| formula | space group | method | result |
|---|---|---|---|
| KBa₄Cd₂Al₃Bi | P6̄m2 | r2SCAN | atomic volume 34 A^3/atom |
| Ir₂ZnAl | P4/mmm | r2SCAN | theoretical density 14.73 g/cm^3; formation energy ΔE_cp relative to the most competing phases -2 meV atom⁻¹; cohesive energy E_c 5.49 eV atom⁻¹; DOS at the Fermi level 0.21 per eV per atom |
| InBi₄F | P3̄m1 | r²SCAN+rVV10 | atomic volume 31 A^3/atom |
| Ba₃TaCuAs₄ | P2₁/m | HSE06 | magnetic moment 0.0 μ_B/atom |